Computed values

PET-OMat-S (machine-learned potential) run on Ni4Cu3In7 (P3m1) (remark: without LO-TO splitting) finished: highest phonon wavenumber at q = 0 (without LO–TO splitting) = 264 cm-1
r²SCAN run on GaAs, -1% [111] uniaxial strain finished: energy relative to the unstrained structure = 1.025 meV/atom, uniaxial stress σ (positive in tension) = -1.421 GPa
HSE06@PBE run on W₄Se₃Te₅ (No. 6) finished: theoretical E_g^dir = 1.261 eV
r²SCAN run on SnMgS₂, 2D sheet, uniaxial strain of +1% parallel to the shortest primitive vector (remark: doubtful) finished: effective mass of electrons = 0.29 m_0
SevenNet-l3i5 (machine-learned potential) run on Ge₂S₃Te (No. 166) finished: cell volume per atom = 22.5 Å³/atom
GGA-PBE run on HfSiO4 (P-421m) finished: formation enthalpy = -2.93 eV atom⁻¹ [experiment: HfSiO4 (hafnon (zircon structure), I41/amd): formation enthalpy = -2050.6 kJ/mol (298 K, drop solution calorimetry)]
rev-vdW-DF2 run on Si5C4Ge (I-4), -0.5% biaxial strain in the (001) plane finished: energy relative to the unstrained structure = 0.648 meV/atom, mean in-plane stress σ_∥ (positive = tensile) = -1.713 GPa
r²SCAN run on CoCuGe2 (Pmn21) finished: theoretical energy band gap = 0.00 eV